Calculated properties

[RPBE] Al₂LaO₁₂Y₅ (#8) (remark: doubtful: it includes the strain energy of another functional's geometry): excess enthalpy over a mechanical mixture of Cmc21 La₃AlO₆ and Cmc21 Y₃AlO₆ = 10.02 meV atom⁻¹